DFT results

With ωB97X-D3(BJ), we obtain for gaseous TiClI⁻ (quartet, anion of: chloroiodotitanium) (remark: a ground state's spin is unsure) a Ti-Cl distance of 2.372 Å, a Ti-I distance of 2.729 Å and a Cl-Ti-I angle of 179 degrees. With HSE06 on r2SCAN geometries, we obtain for an O atom (bonded to 3 Ga; 3.27 Å from the defect) at an O vacancy (charge +2; the missing O was bonded to 2 In and 1 Ga; nearest metals In at 2.2 Å, Ga at 2.3 Å, In at 2.4 Å, In at 3.3 Å and Ga at 3.6 Å) in amorphous InGaZnO4 of low density (5.53 g/cm³) (remark: such values missed their lab check; a learned potential made the glass) a quadrupole coupling C_Q of ¹⁷O of 4.98 MHz. Calculations on α-quartz SiO2(0001) with 9.7 geminal OH groups per nm² (1.44 nm² cell) with r2SCAN+rVV10 yield a highest occupied level of the slab (relative to vacuum) of -8.36 eV and a lowest unoccupied level of the slab (relative to vacuum) of -1.91 eV. With HSE06 ΔSCF on r2SCAN+rVV10 geometries, we obtain for a Si atom (bonded to 2 H and 2 Cl) of intact adsorbed SiH2Cl2 on bare AlN(10-10) (coverage 1.08 per nm²) (remark: not checked against measurements; at best metastable, as a reacted form is lower; less sure, as electrons probably drifted into a level that the hole pulls down) a core-level Si 2p3/2 binding-energy shift (relative to Si bonded to 2 H and 2 Cl in gaseous SiH2Cl2) of -0.32 eV. Calculations on the reaction SiH4* → SiH3* + H* on Mo(110) precovered with 5.3 Cl per nm² (1.12 nm² cell) with harmonic transition-state theory on RPBE//rev-vdW-DF2 (remark: the layer rearranges into a higher form than its reference, and a lower one may exist; it may split as it lands) yield a log10 of the forward rate constant in s⁻¹ (200 °C) of 13.0, a log10 of the forward rate constant in s⁻¹ (300 °C) of 13.0 and a log10 of the forward rate constant in s⁻¹ (400 °C) of 13.0. Calculations on a gain peak (mostly the O-H stretch of hydrogen-bonded OH bonded to two Al and Hf; the higher in wavenumber of 2 such) in the infrared difference spectrum (after less before, reacting groups only, field normal to the surface, 20 cm-1 line width) of the step O-H* + HfI4 → O-HfI3* + HI on hydroxylated α-Al2O3(0001) with a bridging OH density of 15.3 nm⁻² (1.4 nm² cell) with r2SCAN+rVV10 (remark: such values missed their lab check in r2SCAN+rVV10; the product may have lower forms) yield a harmonic wavenumber of 3383 cm-1. Calculations on O vacancy with 2 added H atoms near the amorphous Al2O3/amorphous In3GaZn2O8 interface (0.4 Å into the amorphous In3GaZn2O8 from interface 1) with DFT (r2SCAN) (remark: one site in one model; a lower structure may be missing; the passivant doesn't stay bonded at the defect; not checked against measurements) yield a passivation reaction energy (negative if exothermic) exchanging atoms with H2 molecules (Fermi level at mid-gap of amorphous In3GaZn2O8) of -2.22 eV. With PBE0-D3(BJ)/SMD//B3LYP-D4, we obtain for the reaction in which HF in water splits the Si–N bond of Si(NH2)-NH at one vertex of a Si4(NH)6 cage mimicking silicon nitride (all other vertices bearing H) (3 further explicit waters, etchant at 1 mol/L, direct path with no adduct) (remark: this method missed its lab check; ωB97M-V's Si-N barriers are far below those from measured etch rates) a Gibbs energy barrier at 25 °C (largest rise from the reactants or any minimum reached first) of 13.9 kJ/mol and a log10 of the Eyring rate per bond in s⁻¹ (25 °C, 1 mol/L of etchant) of 10.4. Calculations on the SiH3 adsorbate on the CoSi(100) slab with mixed Co–Si termination and a pre-existing Co adlayer of 20.5 atoms/nm² (1.17 nm² cell) with optB88-vdW//rev-vdW-DF2 (remark: the same calculation in rev-vdW-DF2 missed its lab check on clean surfaces; an adsorbed state may be short-lived) yield a formation energy (against SiH4(g) and H2(g)) of -1.95 eV and a change in adsorption energy from the clean surface (positive if weaker) of -0.92 eV. Calculations on a Si dangling bond (backed by three Si, a centre of the Pb family) near the interface of Si2N2O layer on Si(001) (0.8 Å into the Si from interface 1, total charge 0, reaction: Si• + H2 → Si-H + H) with r2SCAN + transition-state theory with a kT/h prefactor (remark: one path at one site in one model; the released atom ends up bonded, not free; an end point may not be fully relaxed; more than one step, with one saddle converged; the products have a lower arrangement; the same calculation in HSE06 missed its lab check) yield a log10 of the zero-point-corrected reverse rate per second (at 125 °C) of 5.9 and a log10 of the zero-point-corrected reverse rate per second (at 400 °C) of 9.0. Calculations on an O atom (bonded to 3 Ga; 3.81 Å from the defect) at an O vacancy holding one H (charge -1; as H on metal; the missing O was bonded to 4 Ga; nearest metals Ga at 1.9 Å, Ga at 2.1 Å, Ga at 2.2 Å, Ga at 2.3 Å and Ga at 3.2 Å) in amorphous-phase Ga2O3 with DFT (r2SCAN) (remark: such values missed their lab check; a learned potential made the glass; metals trap two of the electrons, and in HSE06 such forms are almost never as stable as charge +1) yield a quadrupole coupling C_Q of ¹⁷O of 5.95 MHz and a field-gradient asymmetry η of 0.35. Calculations on BO adsorbed on Al/Ni-terminated NiAl(110) with r2SCAN+rVV10//rev-vdW-DF2 (remark: the same calculation in rev-vdW-DF2 missed its lab check) yield a formation energy (against BH3(g), H2O(g) and H2(g)) of -1.89 eV. With r2SCAN ΔSCF, we obtain for a missing O atom in rutile germania (charge 0, atom: Ge with 5 O at 1.81 to 1.86 Å, 2.1 Å from the defect) (remark: such values missed their lab check) a core-level Ge 2p binding-energy shift (relative to the perfect crystal) of 0.02 eV, an initial-state part of the Ge 2p shift (relative to the perfect crystal) of 0.35 eV and a final-state (screening) part of the Ge 2p shift (relative to the perfect crystal) of -0.33 eV. Calculations on Mg in an interstitial position in ferroelectric orthorhombic hafnia (in the lowest form on its migration path) with hybrid DFT (HSE06) (remark: not checked against measurements) yield a lowest principal value of the elastic dipole (positive if it expands the crystal) (charge +2, Fermi level at the valence band top) of 13.4 eV, a middle principal value of the elastic dipole (positive if it expands the crystal) (charge +2, Fermi level at the valence band top) of 17.5 eV and a highest principal value of the elastic dipole (positive if it expands the crystal) (charge +2, Fermi level at the valence band top) of 34.5 eV. With LAK with a full core hole on r2SCAN geometries, we obtain for an O atom (neighbours Zn at 1.94 Å (which has 4 O), In at 2.03 Å (4 O), In at 2.03 Å (6 O)) in amorphous mixed oxide of indium, gallium and zinc in the atomic proportions 10:1:1 (defect-free, quenched sample 4, rearranged to a lower form, 1 eV broadening, energy scale calibrated to ZnO's measured peak) (remark: not checked against measurements; a learned potential made the glass) a peak cross-section of the O K-edge absorption (1st of 3 peaks) of 0.78 Mb, a peak cross-section of the O K-edge absorption (2nd of 3 peaks) of 0.97 Mb and a peak cross-section of the O K-edge absorption (3rd of 3 peaks) of 0.41 Mb. Calculations on the gas-phase reaction e + Rh(O2CH)2 → Rh(O2CH) + O2CH⁺ + 2e with rearrangement of the cation with CCSD(T)//ωB97X-D3(BJ) (remark: not checked against measurements) yield a thermochemical threshold energy at 0 K of 11.65 eV. With RPBE ΔSCF on r2SCAN+rVV10 geometries, we obtain for a Si atom (bonded to H and 3 Cl) of intact adsorbed SiHCl3 on bare RuAl(110) (coverage 1.00 per nm²) (remark: not checked against measurements; at best metastable, as a reacted form is lower) a core-level Si 2p3/2 binding-energy shift (relative to Si bonded to H and 3 Cl in gaseous SiHCl3, after adding the adsorbate-free surface's work function) of -1.95 eV. Calculations on the aqueous species Ni(C6H4N3)(H2O)5⁺ (octahedral, triplet, ligand bound by 1 ring N; ligand, in any protonation state: benzotriazole) with B3LYP-D4/C-PCM with no outer waters yield a highest harmonic wavenumber of 3829 cm-1. Calculations on the reaction Zr(OCH3)2* + 2 F* → Zr vacancy + ZrF2(OCH3)2(g) at a top Zr atom (originally bonded to already come out onto the surface, 6.4 Å from its site, and has 6 F) on fluorinated monoclinic ZrO2(-111) surface at a F coverage of 18.0 nm⁻² (in a rebuilt form of the surface, 1.33 nm² cell) with rev-vdW-DF2//r2SCAN+rVV10 (remark: not checked against measurements; includes a rearrangement of the surface; the surface has many rebuilt forms, and lower ones may exist; the surface is metastable, as it has a lower form) yield a desorption energy of the etch product of 2.34 eV. Calculations on the reaction Si-C + HF → Si-F + H-C of one molecule with one Si-C bond in SiBCN (amorphous, 8 at% H, model formula Si28B24N54C8H10) (at one 1.82 Å bond picked for a low transition state, with the attacked Si bonded to 3 N and 1 C, and the leaving C to 1 B and 2 Si at angles of 106° and 133° to the bond, before the molecule comes) with r2SCAN+rVV10 (remark: the glass is a bond-switching model) yield a Bader charge of the attacked Si of 3.04 e and a Bader charge of the leaving C of -2.58 e. Calculations on the gas-phase dissociation SeHEt → SeH + C2H5 with B2GP-PLYP-D3(BJ)//ωB97X-D3(BJ) (remark: not checked against measurements) yield a bond dissociation energy at 0 K of 2.55 eV. With DFT (r2SCAN), we obtain for Cu at an W site in a-WN (mean over sites) (remark: a learned potential made the glass) a Bader charge of Cu of 0.52 e, a Bader volume of Cu of 11.4 Å³, a magnetic moment of Cu of 0.0 μB and a distance from Cu to its nearest atom of 1.92 Å. Calculations on the intermediate in the aqueous cleavage of the Ge-S bond of Ge(OH)3-SGeH3 (a cluster model of sulfur-passivated germanium) by water (3 further explicit waters, in pure water, associative path; at this point: adduct) with ωB97M-V/SMD//B3LYP-D4 yield a Ge-S Wiberg bond order (bond to the leaving group) of 0.87, an intrinsic atomic orbital charge on the central Ge of 1.49 e and an intrinsic atomic orbital charge on the leaving S of -0.51 e. Calculations on the gas-phase electron-impact dissociative ionization e + Ge(O)H → GeO⁺ + H + 2e with r2SCAN-D4//ωB97X-D3(BJ) (remark: not checked against measurements) yield a thermochemical threshold energy at 0 K of 11.73 eV.